We ran WC on CrMoNi8 (P4/m) (remark: doubtful: it includes the strain energy of another functional's geometry) and found that its enthalpy of mixing ΔH_mix from the I4/m end members CrNi4 and MoNi4 is 5.504 meV/atom.